Calculated properties

Task: estimate the r2SCAN meta-GGA result for AgGeSbO5 (Pna21).
Answer: D_calc 5.63 g cm⁻³, formation energy ΔEcp relative to the most competing phases 36 meV per atom and E_coh per atom 4.30 eV per atom

Task: estimate the r²SCAN+rVV10 result for ZnAlSbTe (No. 160).
Answer: D_calc 4.95 g cm⁻³, formation energy ΔEcp relative to the most competing phases 9 meV per atom and E_coh per atom 3.06 eV per atom

Q: What does r2SCAN meta-GGA give for BSO4F (No. 143)?
A: The D_calc is 2.33 g cm⁻³, the formation energy ΔEcp relative to the most competing phases is 5 meV per atom and the E_coh per atom is 4.92 eV per atom.

Task: estimate the rev-vdW-DF2 result for (NO2)(SO3F) (No. 160).
Answer: D_calc 2.11 g cm⁻³ and formation energy ΔEcp relative to the most competing phases 27 meV per atom

Q: What does r²SCAN+U give for Ni2Pd3O8 (No. 166)?
A: The D_calc is 6.15 g cm⁻³ and the formation energy ΔEcp relative to the most competing phases is 26 meV per atom.

Task: estimate the r2SCAN meta-GGA result for CoBe2Ge (No. 225).
Answer: D_calc 6.30 g cm⁻³, formation energy ΔEcp relative to the most competing phases 404 meV per atom and DOS at the Fermi level 0.34 per eV per atom

Q: What does DFT (PBEsol) give for Hg3In2 (I-43d)?
A: The D_calc is 10.40 g cm⁻³, the formation energy ΔEcp relative to the most competing phases is 88 meV per atom and the DOS at the Fermi level is 0.45 per eV per atom.

Q: What does HSE06+D3 give for Sn(PF6)2 (No. 227)?
A: The D_calc is 2.68 g cm⁻³ and the formation energy ΔEcp relative to the most competing phases is 66 meV per atom.

Q: What does r2SCAN meta-GGA give for TlBa2O4 (No. 139)?
A: The D_calc is 7.24 g cm⁻³, the E_coh per atom is 4.40 eV per atom and the DOS at the Fermi level is 0.135 per eV per atom.

Task: estimate the r2SCAN meta-GGA result for NiSn (No. 194).
Answer: D_calc 8.67 g cm⁻³, formation energy ΔEcp relative to the most competing phases -3 meV per atom, E_coh per atom 4.17 eV per atom and DOS at the Fermi level 0.48 per eV per atom

Q: What does r²SCAN+U give for Ba6Sr4Mg2Ga2OsTa2W3O30 (No. 71)?
A: The D_calc is 7.59 g cm⁻³ and the formation energy ΔEcp relative to the most competing phases is 59 meV per atom.

Task: estimate the r2SCAN meta-GGA result for VWIr6 (P-6m2).
Answer: D_calc 20.40 g cm⁻³, formation energy ΔEcp relative to the most competing phases -8 meV per atom, E_coh per atom 7.37 eV per atom and DOS at the Fermi level 0.48 per eV per atom

Task: estimate the r2SCAN meta-GGA result for AgSi2As3 (No. 44).
Answer: D_calc 4.84 g cm⁻³, formation energy ΔEcp relative to the most competing phases 74 meV per atom and E_coh per atom 3.49 eV per atom

Task: estimate the r2SCAN meta-GGA result for rhombohedral NiF3 (No. 167).
Answer: D_calc 4.51 g cm⁻³, formation energy ΔEcp relative to the most competing phases 10 meV per atom, E_coh per atom 3.76 eV per atom and DOS at the Fermi level 0.15 per eV per atom

Q: What does r2SCAN meta-GGA give for Hg3Zn4Se7 (P63)?
A: The D_calc is 6.61 g cm⁻³, the formation energy ΔEcp relative to the most competing phases is 16 meV per atom and the E_coh per atom is 2.37 eV per atom.

Task: estimate the r2SCAN meta-GGA result for AgGaSnSiP4 (No. 82).
Answer: D_calc 4.36 g cm⁻³, formation energy ΔEcp relative to the most competing phases 46 meV per atom and E_coh per atom 3.58 eV per atom

Q: What does r2SCAN meta-GGA give for La3Ga5O12 (No. 230)?
A: The D_calc is 6.26 g cm⁻³, the formation energy ΔEcp relative to the most competing phases is -1 meV per atom and the E_coh per atom is 5.75 eV per atom.

Task: estimate the r2SCAN meta-GGA result for CsNi2Te2 (I4/mmm).
Answer: D_calc 6.19 g cm⁻³, formation energy ΔEcp relative to the most competing phases 50 meV per atom, E_coh per atom 3.36 eV per atom and DOS at the Fermi level 0.75 per eV per atom

Experiment gives PdS2 (Pbca) a density of 4.75 g/cm³.
Q: What does r²SCAN+rVV10 give for orthorhombic PdS2?
A: The D_calc is 4.95 g cm⁻³, the formation energy ΔEcp relative to the most competing phases is -30 meV per atom and the E_coh per atom is 3.88 eV per atom.

Q: What does r2SCAN meta-GGA give for HfNb2Cu (No. 129)?
A: The D_calc is 10.23 g cm⁻³, the formation energy ΔEcp relative to the most competing phases is 21 meV per atom, the E_coh per atom is 5.85 eV per atom and the DOS at the Fermi level is 0.96 per eV per atom.

Task: estimate the r2SCAN meta-GGA result for MgSn3Sb3As (No. 99).
Answer: D_calc 5.96 g cm⁻³, formation energy ΔEcp relative to the most competing phases 146 meV per atom, E_coh per atom 2.79 eV per atom and DOS at the Fermi level 0.40 per eV per atom

Q: What does r2SCAN meta-GGA give for YAlSi (P63/mmc)?
A: The D_calc is 3.97 g cm⁻³, the formation energy ΔEcp relative to the most competing phases is 18 meV per atom, the E_coh per atom is 4.78 eV per atom and the DOS at the Fermi level is 0.15 per eV per atom.

Task: estimate the r²SCAN+U result for CrWO4 (No. 65).
Answer: D_calc 7.76 g cm⁻³ and formation energy ΔEcp relative to the most competing phases -28 meV per atom

Task: estimate the DFT (PBEsol) result for ScNbN2 (R-3m).
Answer: D_calc 6.46 g cm⁻³, formation energy ΔEcp relative to the most competing phases 120 meV per atom and DOS at the Fermi level 0.36 per eV per atom

Q: What does r²SCAN+rVV10 give for SnSb2 (No. 123)?
A: The D_calc is 7.00 g cm⁻³, the formation energy ΔEcp relative to the most competing phases is 61 meV per atom, the E_coh per atom is 2.97 eV per atom and the DOS at the Fermi level is 0.46 per eV per atom.

Task: estimate the r²SCAN+rVV10 result for NaMg2AlS4 (Pmn21).
Answer: D_calc 2.07 g cm⁻³, formation energy ΔEcp relative to the most competing phases 37 meV per atom and E_coh per atom 4.12 eV per atom

Task: estimate the r2SCAN meta-GGA result for Mg2TaN3 (No. 12).
Answer: D_calc 7.23 g cm⁻³, formation energy ΔEcp relative to the most competing phases -205 meV per atom and E_coh per atom 5.61 eV per atom

Q: What does r2SCAN meta-GGA give for CsNd2Br7 (No. 36)?
A: The D_calc is 4.35 g cm⁻³ and the formation energy ΔEcp relative to the most competing phases is 16 meV per atom.

Task: estimate the r²SCAN+rVV10 result for V7SbO20 (No. 85).
Answer: D_calc 3.99 g cm⁻³, formation energy ΔEcp relative to the most competing phases 41 meV per atom and E_coh per atom 5.71 eV per atom

Task: estimate the r2SCAN meta-GGA result for Sc8O7 (No. 212).
Answer: D_calc 4.42 g cm⁻³, formation energy ΔEcp relative to the most competing phases 78 meV per atom, E_coh per atom 6.40 eV per atom and DOS at the Fermi level 0.54 per eV per atom

Q: What does r2SCAN meta-GGA give for CuZnSe2 (No. 115)?
A: The D_calc is 5.56 g cm⁻³, the formation energy ΔEcp relative to the most competing phases is 24 meV per atom, the E_coh per atom is 3.11 eV per atom and the DOS at the Fermi level is 0.49 per eV per atom.

Q: What does r²SCAN+rVV10 give for Y3BiMgSe3 (No. 221)?
A: The D_calc is 5.95 g cm⁻³, the formation energy ΔEcp relative to the most competing phases is 146 meV per atom, the E_coh per atom is 4.74 eV per atom and the DOS at the Fermi level is 0.35 per eV per atom.